First-principles data

| formula | system | theory | remark | ν̃_harm [cm^-1] |
|---|---|---|---|---|
| α-cristobalite SiO2(101) with 4.9 single silanols per nm² | band of the Ru-C stretch of CH bonded to two C and Ru (one mode per cell) at the reacting site before the step O-Ru(C5H5)* + H2O + H2O → O-Ru(OH)* + CpH + H2O (earlier: RuCp2 binds at O-H and loses Cp as CpH), 1.6 nm² cell | PBEsol | such values missed their lab check in r2SCAN+rVV10; less sure, as it couples to atoms that were held | 463 |